monoclinic Ti2VC2 (space group C2/m) | r²SCAN | theoretical density 4.91 g cm⁻³ | energy relative to competing phases 73 meV per atom | E_coh per atom 6.62 eV per atom | DOS at the Fermi level 0.37 per eV per atom
triclinic Ag16Cd8IrSi7O32 (space group P1) | r²SCAN | theoretical density 6.70 g cm⁻³ | energy relative to competing phases 102 meV per atom | E_coh per atom 4.23 eV per atom | DOS at the Fermi level 0.07 per eV per atom
Sr16Mn7GeMo8O48 (space group P-1) | r²SCAN+U | theoretical density 5.46 g cm⁻³ | energy relative to competing phases 39 meV per atom
monoclinic SrCa3Sn4O12 (space group Pm) | r²SCAN+rVV10 | theoretical density 5.81 g cm⁻³ | energy relative to competing phases 8 meV per atom | E_coh per atom 5.40 eV per atom
tetragonal Be8AlSn7As16 (space group I-4) | r²SCANh | theoretical density 5.08 g cm⁻³ | energy relative to competing phases 17 meV per atom
Ba4Ni2Zn (space group P-3m1) | GGA-PBEsol | theoretical density 4.85 g cm⁻³ | energy relative to competing phases 1 meV per atom | DOS at the Fermi level 1.08 per eV per atom
tetragonal Sr4Nb4O11N (space group P4/m), spin polarization neglected | r²SCAN | theoretical density 5.79 g cm⁻³ | E_coh per atom 6.42 eV per atom | DOS at the Fermi level 0.234 per eV per atom
tetragonal CeB2C2 (space group P4/mbm) | r²SCAN | theoretical density 5.56 g cm⁻³ | energy relative to competing phases -41 meV per atom | E_coh per atom 6.84 eV per atom | DOS at the Fermi level 0.36 per eV per atom
monoclinic Ga5As3Te3 (space group Pc) | r²SCAN | theoretical density 5.45 g cm⁻³ | energy relative to competing phases 18 meV per atom | E_coh per atom 3.10 eV per atom
stannite copper zinc germanium sulfide (space group I-42m) | r²SCAN | theoretical density 4.41 g cm⁻³ | energy relative to competing phases -1 meV per atom | E_coh per atom 3.68 eV per atom; vs observed: density 4.354 g/cm³ (stannite, 300 K, X-ray)
orthorhombic Si2Te (space group Pmmn) | r²SCAN+rVV10 | theoretical density 4.05 g cm⁻³ | energy relative to competing phases 129 meV per atom | E_coh per atom 3.97 eV per atom | DOS at the Fermi level 0.12 per eV per atom
hexagonal DyPdPb (space group P-62m) | r²SCAN | theoretical density 11.74 g cm⁻³ | energy relative to competing phases -52 meV per atom | DOS at the Fermi level 0.29 per eV per atom
monoclinic Bi3TeS6 (space group P2_1/m) | LDA | theoretical density 6.54 g cm⁻³ | energy relative to competing phases 25 meV per atom | DOS at the Fermi level 0.15 per eV per atom
monoclinic Pd7In5 (space group C2/m) | r²SCAN | theoretical density 10.26 g cm⁻³ | energy relative to competing phases 96 meV per atom | E_coh per atom 3.87 eV per atom | DOS at the Fermi level 0.34 per eV per atom
cubic Pd6CuSb (space group Fm-3m) | r²SCAN | theoretical density 11.24 g cm⁻³ | energy relative to competing phases 31 meV per atom | E_coh per atom 4.12 eV per atom | DOS at the Fermi level 0.72 per eV per atom
monoclinic Bi7GaSb8O32 (space group C2) | r²SCAN | theoretical density 7.94 g cm⁻³ | energy relative to competing phases 37 meV per atom | E_coh per atom 4.19 eV per atom